crystal, symmetry, system, theory, valence band maximum below the vacuum level [eV]
SrAl₂Te₄, "I422, No. 97", "(1 0 0) facet, 16.4 Å film", r2SCAN, 5.82